Within r2SCAN+rVV10, the band of the Hf-O stretch of OH bonded to Hf (mixed with the motion of the slab's own bonds; the lower in wavenumber of 2 such; one mode per cell) at the reacting site after the step O-H* + O-Hf(OH)3* → (O)2Hf(OH)2* + H2O (earlier: HfCl4 binds at O-H and loses Cl as HCl, then H2O replaces the grafted group's Cl with OH, releasing HCl (three times)) on amorphous SiO<sub>2</sub> with 4.1 OH/nm² (1.5 nm² cell) (remark: not checked against measurements; one small patch, and a learned potential made the glass; the product may have lower forms; less sure, as it couples to atoms that were held) is found to have an IR intensity per cell with the field normal to the surface of 0.0 km/mol. Within r2SCAN+rVV10, the band of the Si-H stretch of SiH bonded to three Si (one mode per cell) at the reacting site before the step H* + H* → H2(g) (at neighbouring atoms of two dimers in one row (Si-H and Sn-H)) on H/Si(001)-(2×1) (2.4 nm² cell) (remark: not checked against measurements) is found to have an IR intensity per cell with the field normal to the surface of 15 km/mol.